Calculated properties

Boltzmann equation in r2SCAN run on SrP3 [C2/m] finished: share of the lattice thermal conductivity that is tunnelling between modes in r2SCAN at 300 K = 5.53 %, ratio of the best direction's lattice thermal conductivity to the worst's at 300 K by the Boltzmann equation in r2SCAN = 1.39, lattice thermal conductivity in its worst direction at 300 K by the Boltzmann equation in r2SCAN = 2.30 W/(m K), mean width of the phonons, as a share of their frequency, in r2SCAN at 300 K = 1.4 %, mean lattice thermal conductivity at 300 K by the Boltzmann equation in r2SCAN = 2.76 W/(m K)